Computed values

r2SCAN predicts that Ta5Sc3B18 in R32 has a ΔH_f of -0.80 eV atom⁻¹.

r2SCAN gives Sn4AlGaNa2 in P21 a computed E_g of 0.48 eV.